First-principles data

At the HISS level, a (10-10) film of Hf2Co3Ge (about 9 Å thick (on the ordered crystal's own axes)) shows a DOS within ~0.2 eV of EF of 0.539 states/eV per atom.
According to DFT-PBEsol, the (0001) face of Zn3Ti [P63/mmc] (4.3 Å slab) has a DOS within ~0.2 eV of EF of 0.788 states/eV per atom.
According to DFT (LDA), TaO [Pm-3m] has a DOS within ~0.2 eV of EF of 0.316 states/eV per atom.
According to DFT (r2SCAN), RhZnYGe2 [I-4m2] has a DOS within ~0.2 eV of EF of 0.357 states/eV per atom.
According to DFT-PBEsol, MoTa8 [I4/mmm] has a DOS within ~0.2 eV of EF of 1.165 states/eV per atom, an isotropic shear modulus μ (Hill approximation) of 74.89 GPa, a Young's modulus (Voigt–Reuss–Hill average) of 201.4 GPa, an elastic constant C11 of 316.6 GPa, an elastic constant C12 of 166.3 GPa and an elastic constant C13 of 162.8 GPa.
According to DFT (LDA), a (110) film of Sc4Ru3Si (about 9 Å thick (on the ordered crystal's own axes), with Ir for the outermost Ru) (remark: doubtful) has a DOS within ~0.2 eV of EF of 0.722 states/eV per atom.
According to optB88-vdW, the (11-20) face of NbTiCAs [P-3m1] (4.9 Å slab) has a DOS within ~0.2 eV of EF of 0.556 states/eV per atom.
According to HSE12, the (10-10) face of Ga3RhSc3Si2 [P-62m] (17.0 Å slab) has a DOS within ~0.2 eV of EF of 0.230 states/eV per atom.